* Sn4Mg2S3Se3 (space group C2/m), at 6 GPa: PET-OMAD-S (machine-learned potential) volume 21 Å³ per atom